{"formula": "Hf₂SnS₄Se₂", "sg": "P3m1", "case": "external pressure of 0.5 GPa", "xc": "rev-vdW-DF2", "mean electron mass [electron masses]": 0.46}
{"formula": "RbPbP", "sg": "P6₃mc", "case": "using the RbPbAs cell parameters", "xc": "rSCAN", "mean electron mass [electron masses]": 0.53}
{"formula": "SrCaS₂O₈", "sg": "R3̄", "case": "+1.6% strain along the [0001] axis, no transverse cell relaxation", "xc": "r²SCAN", "mean electron mass [electron masses]": 0.49}
{"formula": "NaAlS₂", "sg": "R3̄m", "case": "using the AgAlS₂ cell parameters", "xc": "r²SCAN", "mean electron mass [electron masses]": 0.32}